When BaMo6S8 Chevrel phase (-0.8% biaxial strain in the (0001) plane) is calculated with PET-OMat-S (machine-learned potential), the energy difference ΔE with respect to the unstrained lattice is 0.683 meV per atom and the mean biaxial stress (tension positive) is -0.633 GPa.